[DFT-r2SCAN] PrAu4Bi (F-43m) (remark: 4f levels left out): calculated bandgap energy = 0.00 eV
[DFT-r2SCAN] Mg3MnS4 (Cmmm): calculated bandgap energy = 2.52 eV